Simulation summary

formula & symmetry & functional & incompressibility [GPa] \\
\hline
Ba3Pd3Zn3GaSi2 & No. 8 & PBEsol & 57 \\
ZrTiSi2O8 & Immm & r2SCAN & 261 \\
Co6SiGe & No. 225 & PBEsol & 249 \\
Nb2TiAlC2 & No. 186 & PBEsol & 192 \\
Ta3Co2In3 & P-62m & PBEsol & 169 \\
LaYCu2In6 & Amm2 & PET-MAD-S 1.6 (machine-learned potential) & 74 \\
SrLaGa4 & No. 119 & PET-MAD-S 1.6 (machine-learned potential) & 53 \\
LuSbO4 & No. 15 & PBEsol & 161 \\
GdLiO2 & R-3m & PBEsol & 99 \\
CaLaGa4 & Imm2 & HSE06 & 59 \\
MgScIrNi & F-43m & PET-OMat-S (machine-learned potential) & 126 \\
Co5NiPt3 & No. 157 & EAM (force field) & 191 \\
HfPtZn & Cmcm & PBEsol & 174 \\
HfZr2Nb6Mo3 & No. 65 & MACE-MPA-0 (machine-learned potential) & 165 \\
Ba2AgSb & No. 160 & PBEsol & 19 \\
Mg3Hf2 & No. 166 & SevenNet-l3i5 (machine-learned potential) & 47 \\